Calculated properties

Within HSE06-D3(BJ)//r2SCAN+rVV10, the reaction PH3(g) → PH2* + H* (dissociative adsorption; PH2 goes to the Al atom and H to the N atom) at two bonded surface atoms (bare Al and bare N) on pristine AlN(10-10) (1.23 nm² supercell) (remark: not checked against measurements) is found to have an adsorption energy E_ads of the reactant (negative = exothermic) of -1.28 eV and a reaction energy ΔE_r with respect to the isolated reactants of -2.67 eV.
Within LC-ωPBE-D3(BJ)/SMD//B3LYP-D4 with no outer waters, the aqueous conversion of [Cu(NH3)2(H2O)4]³⁺ (octahedral, triplet) to [Cu(NH3)2(H2O)4]³⁺ (octahedral, singlet) (remark: not checked against measurements) is found to have a standard-state Gibbs free energy change (25 °C) of 3.3 kJ/mol.
yttrium- and gadolinium-doped Pca2_1 ZrO2 with the two dopants on 3.12% and 3.12% of the cation sites respectively and 1.56% of the O sites vacant for charge compensation (zero external stress, one Zr30YGdO63 SQS supercell, one domain, index 1 for the long axis and 3 for the polar axis, pointing along P relative to fluorite) was studied in r2SCAN (remark: not checked against measurements), where its stiffness tensor element c11 equals 336 GPa, its stiffness tensor element c22 equals 370 GPa, its stiffness tensor element c33 equals 368 GPa, its stiffness tensor element c23 equals 123 GPa, its stiffness tensor element c13 equals 103 GPa and its stiffness tensor element c12 equals 133 GPa.
Within rev-vdW-DF2, the reaction CH3NH* → CH3* + NH* on Si-terminated HfSi(210) (axes b < c < a) is found to have a TS C···N distance (bond cleavage) of 1.96 Å, a magnitude of the imaginary vibrational wavenumber at the saddle point, slab kept rigid of 655 cm⁻¹, a net Bader charge on the adsorbate in the activated complex of -1.07 e and a ZPE difference between transition state and initial state of -0.15 eV.
Within r2SCAN+rVV10//rev-vdW-DF2, adsorbed Mo(cyclo[CCHCHCHCH]) on an Mo5Si3(110) surface with an Si top layer (remark: the same calculation in rev-vdW-DF2 missed its lab check) is found to have a formation energy E_f with respect to solid molybdenum and gaseous CH4 and H2 of 5.97 eV.
S diffusing interstitially in niobium trialuminide (space group I4/mmm) (fast-diffusion direction, little anisotropy, H2S/H2 atmosphere at 1 bar per gas, dilute-limit model excluding compound formation) was studied in RPBE + harmonic transition-state theory on rescaled r2SCAN geometries and vibrations (remark: not checked against measurements; reaching this path from the most stable site may cost more), where its log10 permeability in atoms/(m·s) at 100 °C equals -47.6, its log10 permeability in atoms/(m·s) at 400 °C equals -17.5 and its log10 permeability in atoms/(m·s) at 800 °C equals -3.3.
Within ωB97M-V//ωB97X-D3(BJ), the homogeneous gas-phase protolytic reaction between BClI2 and HI producing BI3 and HCl is found to have a Δ_rH(298 K) of 27.6 kJ/mol, a reaction free energy ΔG at 100 °C and 1 bar of 31.8 kJ/mol, a reaction free energy ΔG at 200 °C and 1 bar of 33.1 kJ/mol, a reaction free energy ΔG at 300 °C and 1 bar of 34.5 kJ/mol and a reaction free energy ΔG at 400 °C and 1 bar of 35.8 kJ/mol.
Within HSE06-D3(BJ)//r2SCAN+rVV10, the reaction AsH2C(CH3)3(g) + Cl* → AsHC(CH3)3* + HCl(g) (exchange with a surface group; the molecule's H atom bonds to the surface group's Cl atom, and the rest of the molecule stays on the surface) at a surface In atom on otherwise clean InP(001)-(2×4) with mixed dimers (H on an adjacent P atom, 2.77 nm² surface cell) (remark: not checked against measurements; a higher saddle may lie on the way; the barrier may be largely the molecule's release from another site) is found to have an energy barrier relative to the adsorbed reactants of 1.86 eV, a ΔE_TS (vs. separated reactants) of 0.72 eV, a reverse barrier height measured from the adsorbed product state of 0.17 eV and an overall barrier height including desorption, max(E_j − E_i) over all states i and later states j of 1.92 eV.